{"formula": "CdZn4SeTe4", "sg": "Cm, #8", "xc": "PBEsol", "remark": "doubtful: it relaxed to a cell whose proportions differ from the given one's by over 8%", "volume [Å³/atom]": 28.0}
{"formula": "ErTiSi", "sg": "P4/nmm", "case": "+1.6% biaxial strain in the (110) plane", "xc": "r2SCAN", "remark": "doubtful", "volume [Å³/atom]": 21.0}